## NbW2Ge2Si4 (Fmm2, No. 42), under uniaxial strain of -0.75% in the [010] direction
PET-OMat-S (machine-learned potential) results
strain energy per atom: 0.926 meV per atom
uniaxial stress (+ tensile, − compressive): -2.802 GPa

## C18H8N4S2 (C2/m, No. 12), pressure: 1 GPa
rVV10 results
mean atomic volume: 10.0 Å3/atom

## Ag5Ge (R32)
PBEsol results
near-Fermi-level density of states (DOS, window half-width ≈ 0.2 eV): 0.278 states/eV per atom
arithmetic mean of the Voigt and Reuss shear moduli: 25.85 GPa
polycrystalline Young's modulus (Hill): 72.06 GPa
C11: 147.8 GPa
C12: 108.0 GPa
C13: 84.60 GPa

## Ga7P4Sb3 (R3m, No. 160), biaxially strained by -0.75% in the (11-20) plane
r2SCAN results
strain energy per atom: 1.248 meV per atom
average in-plane stress (tensile positive): -1.088 GPa

## CaRhFeAsP (Imm2, No. 44)
r2SCAN results
unit-cell edge length a: 3.889 angstrom
unit cell dimension b: 3.932 angstrom
c-axis lattice parameter: 10.97 angstrom
density: 6.035 g/cm^3
⟨dNN⟩: 2.454 angstrom
shortest center-to-vertex distance in the As coordination polyhedron: 2.388 angstrom

## SrAg2GeS2Se2 (P1, No. 1), P1 ordering, 50% unlike pairs
PET-OMAD-S (machine-learned potential) results
total energy with respect to the C2-ordered phase: 2.401 meV per atom

## pyrite-type SnO2 (Pa-3, No. 205)
HSE06 results
remark: doubtful: it includes the strain energy of another functional's geometry
ΔEf: -1.62 eV atom⁻¹
lab value: SnO2 (rutile, P42/mnm): formation enthalpy = -138.8 kcal/mol

## YInOSe2 (P4/nmm)
r2SCAN results
calculated Eg: 1.17 eV

## LaLuCu2O4 (P-3m1, No. 164)
HSE06 results
mean atomic volume: 16.5 Å3/atom

## MgGaB4 (P6/mmm, No. 191)
PET-MAD-S 1.6 (machine-learned potential) results
ΔEf: 0.06 eV atom⁻¹

## WRu3NiSi5 (P4mm, No. 99)
vdW-DF-cx results
remark: doubtful: it includes the strain energy of another functional's geometry
ΔEf: -0.42 eV atom⁻¹

## Pb3Si13 (R3m, No. 160)
MS0 results
near-Fermi-level density of states (DOS, window half-width ≈ 0.4 eV): 0.101 states/eV per atom

## CsIn2P (I4_1/amd, No. 141)
r2SCAN results
ΔEf: 0.25 eV atom⁻¹

## Ti2ZnBr4 (C2/m, No. 12), with the lattice vectors of Ti2HgBr4
r2SCAN+rVV10 results
⟨dNN⟩: 2.713 angstrom
average nearest-neighbor distance at the 10-coordinate Zn site: 3.775 angstrom

## HgSnSeTe (R3m, No. 160)
RPA@r2SCAN results
ΔEf: -0.18 eV atom⁻¹

## MgCd3Te4 (P-4m2, No. 115)
HSE06 results
calculated min. direct gap: 1.972 eV
directional harmonic mean hole mass ⟨1/mh*⟩⁻¹: 0.276 mₑ

## Cu2CrSiSe4 (Pmn2_1, No. 31), biaxially strained by +2.4% in the (100) plane
PBEsol results
near-Fermi-level density of states (DOS, window half-width ≈ 0.4 eV): 0.401 states/eV per atom
spin polarization near EF: 96.71 %
highest spin magnetic moment among all atomic sites: 3.343 Bohr magnetons
strain energy per atom: 6.875 meV per atom
average in-plane stress (tensile positive): 2.236 GPa

## Al4AsSb3 (I-42m, No. 121)
r2SCAN results
C13: 43.98 GPa
C33: 92.49 GPa
C44: 44.68 GPa
Voigt-Reuss-Hill Poisson ratio ν_VRH: 0.256
empirical Vickers hardness estimate: 5.293 GPa
polycrystalline longitudinal sound velocity: 5.106 km/s

## AgIn8 (I4/mmm, No. 139), pressure: 6 GPa
OFR2 results
near-Fermi-level density of states (DOS, window half-width ≈ 0.2 eV): 0.399 states/eV per atom

## ScV2O6 (C2/m, No. 12)
HSE06 results
highest spin magnetic moment among all atomic sites: 0.549 Bohr magnetons

## SrAl2 (P6/mmm, No. 191)
PET-OMAD-S (machine-learned potential) results
remark: doubtful: it relaxed to a cell whose proportions differ from the given one's by over 8%
ΔEf: -0.22 eV atom⁻¹

## Fe3Zn (Fm-3m)
optPBE-vdW results
mean atomic volume: 12.2 Å3/atom

## B6PBi3Sb2 (P3m1, No. 156), under uniaxial strain of +2.4% in the [1-100] direction
HSE06 results
mean atomic volume: 18.2 Å3/atom

## Pb2Cd2ZnSe5 (Cm, No. 8)
HSE06 results
ΔEf: -0.62 eV atom⁻¹

## SeO2 (Pmc2_1, No. 26), biaxially strained by -0.75% in the (100) plane
r2SCAN+D4 results
calculated min. direct gap: 4.473 eV

## Fe2Co4AlGa (P4/nmm, No. 129)
PBEsol results
total magnetic moment per atom: 1.24 μB/atom

## Ge3Si5 (Pmm2, No. 25)
r2SCAN+rVV10 results
remark: doubtful: it includes the strain energy of another functional's geometry
ΔEf: 0.01 eV atom⁻¹

## Cr3WB4 (Pc, No. 7), biaxially strained by +2.4% in the (001) plane
r2SCAN results
maximum distance from W to its first-shell neighbors: 2.327 angstrom
perpendicular strain ε⊥ along the (001) normal: -1.363 %

## Ta3Nb2C5 (Immm, No. 71)
PBEsol results
near-Fermi-level density of states (DOS, window half-width ≈ 0.2 eV): 0.328 states/eV per atom
arithmetic mean of the Voigt and Reuss shear moduli: 225.4 GPa
polycrystalline Young's modulus (Hill): 552.5 GPa
Voigt-Reuss-Hill Poisson ratio ν_VRH: 0.226
polycrystalline longitudinal sound velocity: 7.299 km/s
polycrystalline transverse sound velocity: 4.345 km/s

## NbPtSe2Te2 (P-3m1, No. 164)
r2SCAN+rVV10 results
near-Fermi-level density of states (DOS, window half-width ≈ 0.2 eV): 0.401 states/eV per atom

## Zn3Y2O6 (R3m, No. 160)
MACE-MPA-0 (machine-learned potential) results
mean atomic volume: 14.2 Å3/atom

## Ta12Cu3Ni (I4/mmm)
HSE12s results
calculated Eg: 0.00 eV